Computed values

Within SevenNet-0 (machine-learned potential), antifluorite Rb2Se [Fm-3m] (+1.5% biaxial strain in the (001) plane, other dimensions held) is found to have an energy relative to the unstrained cell of 2.020 meV/atom and a mean in-plane stress, positive in tension of 0.467 GPa.